A neutral Li interstitial in RbHg2F5 (Immm) (32-atom cell, from the pure elements) was studied in GGA-PBEsol, where its defect formation energy equals -3.2 eV. The neutral point defect $\mathrm{Ti_{Y}}$ in Mg$_{6}$YTi (P4/mmm) (32-atom cell, chemical potentials of the pure elements) was studied in HSE (remark: doubtful: it includes the strain energy of another functional's geometry), where its defect formation energy equals 0.9 eV. Within HSE, a neutral P-on-Al antisite (site 2 of 3) in InAl5P6 (C222) (24-atom cell, from the pure elements) (remark: doubtful: it includes the strain energy of another functional's geometry) is found to have a defect formation energy of 3.6 eV. The neutral point defect $\mathrm{N_{i}}$ in TaFe$_{4}$Zn (F$\bar{4}$3m) (24-atom cell, chemical potentials of the pure elements) was studied in r2SCAN+rVV10, where its defect formation energy equals 1.1 eV.